DFT results

Calculations on TcSiO4 in No. 65 with HSE yield a calculated bandgap of 2.3 eV.